Computed values

Br5RbTl4 (Cmcm) / rev-vdW-DF2 / volume 34.3 Å³ per atom
Ag2F6NiPd (R-3) / r2SCAN meta-GGA / volume 13.0 Å³ per atom